Simulation summary

At the r2SCAN level, monoclinic NbTa2Na3N6 (space group C2/m, monoclinic) shows a me* (DOS) of 1.7 m_e, an effective density of states in the conduction band at 300 K of 5.5e+19 per cm³, an E_CB2 − E_CB1 of 0.60 eV, an effective mass of holes of 0.43 m_e, a m*_DOS,h of 1.5 m_e and a valence-band effective DOS at 300 K of 4.6e+19 per cm³.
At the r2SCAN level, tetragonal AlGa4Pd3Y2 (space group P-4m2, tetragonal) shows an interband contribution to ε2 at 3 eV of 9.2 and an interband contribution to ε2 at 5 eV of 7.5.